First-principles data

compound	symmetry	theory	result
LaLiSr2Te4	P2/m	r²SCAN+rVV10	⟨V_Bader⟩(Li) 4.8 Å³; ⟨V_Bader⟩(Sr) 20.4 Å³; ⟨V_Bader⟩(La) 23.5 Å³; ⟨V_Bader⟩(Te) 51.8 Å³
Sc2Co5CuB2	P4/mbm	r2SCAN	⟨V_Bader⟩(Sc) 9.4 Å³; ⟨V_Bader⟩(Co) 12.3 Å³; ⟨V_Bader⟩(Cu) 12.8 Å³; ⟨V_Bader⟩(B) 8.4 Å³
FeMnV6	I4/mmm	r2SCAN	⟨V_Bader⟩(V) 12.2 Å³; ⟨V_Bader⟩(Mn) 14.5 Å³; ⟨V_Bader⟩(Fe) 15.0 Å³
Ba3MgN6Re2	P-3m1	r2SCAN	⟨V_Bader⟩(Ba) 25.7 Å³; ⟨V_Bader⟩(Mg) 5.3 Å³; ⟨V_Bader⟩(Re) 22.7 Å³; ⟨V_Bader⟩(N) 17.2 Å³
filled beta-Mn-type Mo3NPt2	-	r2SCAN	⟨V_Bader⟩(Mo) 12.5 Å³; ⟨V_Bader⟩(Pt) 17.0 Å³; ⟨V_Bader⟩(N) 8.8 Å³
FeGe2Ho	P21/m	r2SCAN	⟨V_Bader⟩(Ho) 16.9 Å³; ⟨V_Bader⟩(Fe) 13.6 Å³; ⟨V_Bader⟩(Ge) 20.8 Å³
FeKS3Ti	Cmcm	r2SCAN	⟨V_Bader⟩(K) 20.3 Å³; ⟨V_Bader⟩(Fe) 11.3 Å³; ⟨V_Bader⟩(Ti) 9.7 Å³; ⟨V_Bader⟩(S) 27.2 Å³
Ce7Ni3	P63mc	r2SCAN	⟨V_Bader⟩(Ce) 25.9 Å³; ⟨V_Bader⟩(Ni) 21.8 Å³
Cl10ORb3Sb2	I4/mmm	r²SCAN+rVV10	⟨V_Bader⟩(Rb) 27.2 Å³; ⟨V_Bader⟩(Sb) 12.9 Å³; ⟨V_Bader⟩(O) 17.2 Å³; ⟨V_Bader⟩(Cl) 31.3 Å³
Mn3Ni2O24P6V	P1	r²SCAN+U	⟨V_Bader⟩(Ni) 10.3 Å³; ⟨V_Bader⟩(Mn) 7.3 Å³; ⟨V_Bader⟩(V) 6.7 Å³; ⟨V_Bader⟩(P) 2.8 Å³; ⟨V_Bader⟩(O) 14.6 Å³
SrAu2SiTe4	I222	r²SCAN+rVV10	⟨V_Bader⟩(Sr) 22.2 Å³; ⟨V_Bader⟩(Au) 28.4 Å³; ⟨V_Bader⟩(Si) 16.0 Å³; ⟨V_Bader⟩(Te) 38.5 Å³
AuRhTi2	P4/mmm	r2SCAN	⟨V_Bader⟩(Ti) 10.4 Å³; ⟨V_Bader⟩(Rh) 19.6 Å³; ⟨V_Bader⟩(Au) 22.0 Å³
Ag2MgZn	Imm2	r2SCAN	⟨V_Bader⟩(Mg) 6.0 Å³; ⟨V_Bader⟩(Ag) 21.9 Å³; ⟨V_Bader⟩(Zn) 16.8 Å³
C6H14Cl2Na2O9S2	C2/c	r²SCAN+rVV10	⟨V_Bader⟩(Na) 8.1 Å³; ⟨V_Bader⟩(H) 5.4 Å³; ⟨V_Bader⟩(C) 7.7 Å³; ⟨V_Bader⟩(O) 17.1 Å³; ⟨V_Bader⟩(S) 5.0 Å³; ⟨V_Bader⟩(Cl) 31.6 Å³
Ag5F2	C2/m	r2SCAN	⟨V_Bader⟩(Ag) 17.2 Å³; ⟨V_Bader⟩(F) 11.8 Å³
Sc3Zr3RuBi2	P-62m	r2SCAN	⟨V_Bader⟩(Sc) 13.6 Å³; ⟨V_Bader⟩(Zr) 20.0 Å³; ⟨V_Bader⟩(Ru) 32.0 Å³; ⟨V_Bader⟩(Bi) 37.7 Å³